Computed values

At the HSE06 on r2SCAN geometries level, a Zn atom (bonded to 4 O; 2.45 Å from the defect) at interstitial H (charge -1; as H on metal; nearest metals Zn at 1.6 Å, Zn at 1.7 Å, Zn at 2.4 Å, Zn at 2.4 Å and Zn at 3.0 Å) in amorphous Ga-Zn mixed oxide with a molar Ga-to-Zn ratio of 1:5 (remark: such values missed their lab check; a learned potential made the glass; usually not the lowest form at this charge) shows a quadrupole coupling C_Q of ⁶⁷Zn of 36.6 MHz.
According to HSE06, Ge on Si's site near the interface of pseudomorphic Si0.75Ge0.25 on Si(001) (2.0 Å into the Si from interface 1, at a site bonded to 4 Si, Fermi level at the VBM of Si0.75Ge0.25, against Ge and Si) (remark: one site in one model; not checked against measurements) has a formation energy (charge 0) of 0.04 eV.
According to r2SCAN+rVV10 on rev-vdW-DF2 geometries, an ordered monolayer of the carboxylic acid C9H18O2 (R-COOH → RCOO* + H*, R = octyl, H* on a surface anion) on bare RuO2(110) (2.55 molecules per nm², 1 per cell) (remark: not checked against measurements; r2SCAN+rVV10's magnetism here may be an artefact) has a work function of the uncoated surface of 5.61 eV.
According to r2SCAN on HSE06 geometries, the La-La pair (LaZr–LaZr) in monoclinic zirconia (charge -1, spin 1/2, about C1 symmetry, nucleus: Zr with 7 O at 2.07 to 2.20 Å, 2.18 Å from the atom with the most spin) (remark: this charge is never the stable one) has a net spin on the atom (in its Voronoi cell) of -0.017 electrons.
At the PBEsol level, the band of the N-H stretch of hydrogen-bonded NH2 bonded to Si (one mode per cell) at the reacting site before the step N-HfCl(NH2)2* + NH3 → N-Hf(NH2)3* + HCl (earlier: HfCl4 binds at N-H and loses Cl as HCl, then NH3 replaces the grafted group's Cl with NH2, releasing HCl (twice)) on β-Si3N4(0001) surface terminated with 6.0 NH2 and 6.0 NH per nm² (A_cell = 1.5 nm²) shows a mean length of the stretching bonds of 1.046 Å.
At the LC-ωPBE-D3(BJ)/SMD//B3LYP-D4 level, the aqueous cleavage of the Ge-Ge bond of Ge(GeH3)2(OH)-GeH3 (a cluster model of germanium) by acid hydrolysis with H3O⁺ (3 further explicit waters, etchant at 1 mol/L, direct path with no adduct) (remark: this method missed its lab check; the change with temperature is unreliable; probably too high, as the hydronium must stay beside the bond; ωB97M-V's barriers for Ge and SiGe are far above those from measured etch rates) shows a log10 of the Eyring rate per bond in s⁻¹ (80 °C, 1 mol/L of etchant) of -15.4 and a log10 of the Eyring rate per bond in s⁻¹ (160 °C, 1 mol/L of etchant) of -12.0.
According to r2SCAN, an O atom (bonded to 3 In and 1 Ga; 3.21 Å from the defect) at an O vacancy holding one H (charge +1; as H on metal; the missing O was bonded to 1 In and 2 Zn; nearest metals Zn at 1.9 Å, Zn at 2.0 Å, In at 2.1 Å, In at 3.3 Å and Ga at 3.4 Å) in amorphous In-Ga-Zn oxide (In:Ga:Zn = 3:1:2) (remark: such values missed their lab check; a learned potential made the glass) has a quadrupole coupling C_Q of ¹⁷O of 2.62 MHz and a field-gradient asymmetry η of 0.87.
At the harmonic transition-state theory on RPBE//rev-vdW-DF2 level, NH3* decomposition to NH2* and H* on the (110) face of molybdenum carrying 1.7 acetylacetonate groups per square nanometer (1.75 nm² cell, acac: acetylacetonate) (remark: the search may have missed a lower arrangement of the layer; any barrier to entering the layer is left out) shows a log10 of the reaction probability per collision from the gas (300 °C, if the layer doesn't block it) of -7.4.